With PBEsol, we obtain for GeSi5N8 (space group Pm) a unit cell dimension a of 7.677 Å, a b-axis lattice constant of 2.938 Å, a lattice parameter c of 7.701 Å, a mass density of 3.581 g/cm³, an average nearest-neighbour interatomic distance of 1.742 Å and an interaxial angle β in the conventional cell of 119.8 °.